First-principles data

| Crystal | Symmetry | System | Functional | Remark | Principal component of A(¹⁷O) with the smallest absolute value [MHz] | ¹⁷O principal hyperfine coupling constant (middle by magnitude) [MHz] | Largest-magnitude principal value of the ¹⁷O hyperfine tensor [MHz] | Core-polarization contribution to the ¹⁷O isotropic hyperfine coupling constant [MHz] |
|---|---|---|---|---|---|---|---|---|
| baddeleyite-type HfO2 | - | (In_Hf + Sn_Hf) complex, charge 0, spin 1/2, about C1 symmetry, nucleus: O with 2 Hf at 2.14 to 2.22 Å and 1 In at 2.22 Å, with the most spin | HSE06 | a lower, rearranged state exists | 77.0 | 78.2 | -294 | 105 |
| α-Al2O3 | R-3c | La on Al's site next to Si on Al's site, charge 0, spin 1/2, about C1 symmetry, nucleus: O with 1 Si at 1.69 Å and 3 Al at 1.89 to 2.10 Å, 1.69 Å from the atom with the most spin | HSE06 | this charge is never the stable one | -45.5 | -45.8 | -61.5 | 2.99 |
| cubic Y2O3 | - | (Al_Y + O_i) complex, charge +1, spin 1/2, on the Y site with 6 O at a mean 2.28 Å, about C1 symmetry, nucleus: O with 4 Y at 2.23 to 2.33 Å, 2.78 Å from the atom with the most spin | HSE06 | this charge is never the stable one | 0.27 | 0.35 | -19.9 | 5.61 |
| tetragonal HfSiO4 | No. 141 | Co_Hf defect, charge -2, spin 3/2, about Cs symmetry, nucleus: O with 1 Si at 1.61 Å, 1 Hf at 2.16 Å and 1 Co at 2.19 Å, 2.19 Å from the atom with the most spin | HSE06 | - | -9.59 | -9.76 | -14.7 | 0.59 |